Computed values

Cu2Pt3Ti (space group Cmmm) by LDA -> density of states within about 0.2 eV of the Fermi energy 0.372 states/eV per atom
Pb3Te4 (space group R-3m) by vdW-DF3-opt1 -> density of states within about 0.2 eV of the Fermi energy 0.693 states/eV per atom
tetragonal CuO2Sr, under 8 GPa by r2SCAN -> density of states within about 0.2 eV of the Fermi energy 0.168 states/eV per atom, mean carrier speed at the Fermi energy 7.031 10⁵ m/s
AlCdMg6 (space group P4/mmm), lattice fixed to that of Mg6InAl by HSE06 -> density of states within about 0.2 eV of the Fermi energy 0.353 states/eV per atom